Compound, Symmetry, Method, Result
tetragonal NiPdZnAl, P4mm, DFT (r2SCAN), nickel 3d occupation number per atom 9.0; mean energy of the filled nickel 3d states measured from the Fermi level -2.08 eV; palladium 4d occupation number per atom 9.4; mean energy of the filled palladium 4d states measured from the Fermi level -3.81 eV; zinc 3d occupation number per atom 10; mean energy of the filled zinc 3d states measured from the Fermi level -7.55 eV
Y4Rh4Ga, C2/m, DFT (r2SCAN), gallium 4p occupation number per atom 2.1; mean energy of the filled gallium 4p states measured from the Fermi level -3.18 eV
Hf6PtAl2, P-62m, DFT (r2SCAN), hafnium 5d occupation number per atom 3.0; mean energy of the filled hafnium 5d states measured from the Fermi level -1.73 eV; platinum 5d occupation number per atom 8.7; mean energy of the filled platinum 5d states measured from the Fermi level -4.56 eV; aluminum 3p occupation number per atom 2.4; mean energy of the filled aluminum 3p states measured from the Fermi level -2.31 eV
tetragonal Y2Au2In, P4/mbm, DFT (r2SCAN), indium 5p occupation number per atom 2.4; mean energy of the filled indium 5p states measured from the Fermi level -2.26 eV
rhombohedral In2Ti6Si2O(PO4)12, R-3, DFT (r2SCAN), silicon 3p occupation number per atom 0.9; centroid of the occupied Si 3p PDOS (E_VBM = 0) -6.51 eV; phosphorus 3p occupation number per atom 1.0; centroid of the occupied P 3p PDOS (E_VBM = 0) -5.29 eV; oxygen 2p occupation number per atom 5.0; centroid of the occupied O 2p PDOS (E_VBM = 0) -3.07 eV
Ca2RuCu3Ga4, P-4m2, DFT (r2SCAN), gallium 4p occupation number per atom 2.6; mean energy of the filled gallium 4p states measured from the Fermi level -2.69 eV
Li4GaIrO6, C2, DFT (r2SCAN), gallium 4s occupation number per atom 0.5; centroid of the occupied Ga 4s PDOS (E_VBM = 0) -6.53 eV; gallium 4p occupation number per atom 0.7; centroid of the occupied Ga 4p PDOS (E_VBM = 0) -5.19 eV; iridium 5d occupation number per atom 6.4; centroid of the occupied Ir 5d PDOS (E_VBM = 0) -4.47 eV
tetragonal CaRu2GeSi, I4mm, DFT (r2SCAN), silicon 3p occupation number per atom 2.8; mean energy of the filled silicon 3p states measured from the Fermi level -3.42 eV
monoclinic NaBa4B10O18ClF2, P21/c, DFT (r2SCAN), barium 5p occupation number per atom 5.9; centroid of the occupied Ba 5p PDOS (E_VBM = 0) -10.20 eV; boron 2p occupation number per atom 1.1; centroid of the occupied B 2p PDOS (E_VBM = 0) -5.33 eV; oxygen 2p occupation number per atom 5.0; centroid of the occupied O 2p PDOS (E_VBM = 0) -3.08 eV
trigonal Hf2Rh3In, P-3m1, DFT (r2SCAN), hafnium 5d occupation number per atom 2.8; mean energy of the filled hafnium 5d states measured from the Fermi level -3.39 eV; rhodium 4d occupation number per atom 8.3; mean energy of the filled rhodium 4d states measured from the Fermi level -3.17 eV; indium 5s occupation number per atom 1.1; mean energy of the filled indium 5s states measured from the Fermi level -6.98 eV
Li2Tl2IrO6, C2/m, DFT (r2SCAN), thallium 6s occupation number per atom 1.0; mean energy of the filled thallium 6s states measured from the Fermi level -5.37 eV; thallium 6p occupation number per atom 0.7; mean energy of the filled thallium 6p states measured from the Fermi level -4.46 eV; iridium 5d occupation number per atom 6.5; mean energy of the filled iridium 5d states measured from the Fermi level -4.05 eV
monoclinic Tl2CoF6, C2/m, r²SCAN+U, thallium 6s occupation number per atom 1.4; mean energy of the filled thallium 6s states measured from the Fermi level -3.27 eV; thallium 6p occupation number per atom 0.6; mean energy of the filled thallium 6p states measured from the Fermi level -3.97 eV; cobalt 3d occupation number per atom 6.6; mean energy of the filled cobalt 3d states measured from the Fermi level -5.71 eV